DFT results

the reaction HfCp2N* → HfCpN* + (Cp)* on Hf/N-terminated HfN(100) was studied in rev-vdW-DF2, where its d(Hf–C) at the transition state for the bond being cleaved equals 3.08 Å, its abs(ν_imag) at the TS, rigid slab equals 92 cm^-1, its net atomic Bader charges summed over the adsorbate in the transition state equals -1.24 e and its ΔE_ZPE‡ for the forward reaction equals 0.02 eV.